Calculated properties

r2SCAN+U, scaled to measurement run on CsCaPO₄ (space group R3) finished: Mn²⁺ luminescence energy from r2SCAN+U = 2.55 eV
r2SCAN run on Pd₂TiAl (space group P6₃/mmc), (10-10) facet finished: work function φ = 4.4 eV
Our DFT code (PBEsol) run on HfO2: the (−111) surface of monoclinic HfO2 with 5 F and 1 H added, and 2 O removed, structure 62f6b6 finished: energy referenced to the starting point = -0.07 eV
r2SCAN run on SnNbS₂ (space group P-6m2) finished: formation energy per atom = -0.9 eV/atom
HSE06 with PBE spin-orbit shift and PBE potential alignment run on AlGaAs₂ grown anion-first on GaAs that is strained by −1.3% (remark: positive if it keeps its carrier in the second material) finished: ΔEv = 0.271 eV, ΔEc = 0.148 eV
r2SCAN run on Pt₂BeAl (space group Fm-3m), (111) facet finished: specific surface energy = 1.4 J/m2
r2SCAN run on wurtzite BeSe finished: formation energy per atom = -0.9 eV/atom
r2SCAN run on Mg₂Ga (space group I4/mcm), (101) facet finished: work function φ = 3.8 eV
PBE run on LaRu (space group Pm-3m), NM calculation finished: formation energy per atom = 0.0 eV/atom
PET-MAD, by classical dynamics run on ordered Ba₀.₅Sr₀.₅H₂ (space group Pmc2₁), element: H, temperature: 600, vacancies: 2 (remark: the mean slope of a curved Arrhenius plot) finished: Arrhenius activation energy of hydrogen diffusivity with 2% of hydrogen sites unoccupied from MD simulations using a foundation potential = 0.44 eV
r2SCAN run on ordered Mg₀.₅Zn₀.₅Pt (space group P4/mmm) finished: total magnetic moment per atom = 0.0 μB/atom
a hydrogen-like model (on r2SCAN's band mass) run on Rb₂CdO₂ (space group Pbcn), H at an interstitial site (Hᵢ) (remark: a hydrogen-like estimate) finished: donor level below the CBM = 0.05 eV, depth of the defect's deepest level from the nearer band edge = 0.05 eV
r2SCAN run on Sr₂CaTeO₆ (space group C2/m) finished: formation energy per atom = -2.6 eV/atom
HSE06 run on ThSiO₄ (space group P2₁/c) finished: computed bandgap energy = 7.0 eV
Our DFT code (PBEsol) run on InP: InP with 2 C and 2 O added, and 1 In and 1 P removed, in charge state −2, structure ab913e finished: energy referenced to the starting point = -2.52 eV
HSE (25% exact exchange in Si, 33% in Ge) defect energies with mass action run on Ge:Ga (N_Ga = 10^20.1 cm⁻³, T_growth = 650 °C) (remark: an upper limit) finished: decimal logarithm of the compensation charge density in cm⁻³ = 12
Our DFT code (r2SCAN) run on GaSe with 10^17.5 beryllium dopant atoms per cubic centimetre, synthesized at 900 °C with the anion share set to 1 finished: log10 of the hole concentration in cm⁻³ = 16.73, base-10 logarithm of the equilibrium solubility in cm⁻³ = 18.32, thermodynamic supersaturation = -0.279 eV
PBEsol run on PON (space group I212121) finished: ρ = 2.68 g/cc
r2SCAN (on a learned potential's structures, which DFT didn't relax again where its forces were small, with any size correction from that potential's own relaxations) run on Zn₄P₆N₁₂Te (space group I-43m), ion: Cu, by: interstitial, directions: 1 finished: Cu interstitial migration barrier = 1.38 eV
r2SCAN run on HgZr₂TiS₆ (space group R-3m), (0001) facet finished: specific surface energy = 0.0 J/m2
r2SCAN+rVV10 run on rhombohedral BiI₃ finished: sliding barrier ΔE_slide = 1.30 meV/Å^2
VASP (PBEsol) run on diamond (C), doped with 10^20.1 cm⁻³ B, grown at 1700 °C (remark: an upper limit) finished: decimal logarithm of the compensation charge density in cm⁻³ = 12
VASP (PBEsol) run on SiGe:Ga (5% Ge, N_Ga = 10^16.1 cm⁻³, T_growth = 900 °C) finished: log10 of the hole concentration in cm⁻³ = 16.42, acceptor ionisation energy = 0.0348 eV
r2SCAN run on B2 RhAl, (110) facet (remark: on (110), with the saddle 0.56 eV below the gas) finished: r2SCAN E_act for surface dissociation of H₂ (gas-phase initial state) = 0.00 eV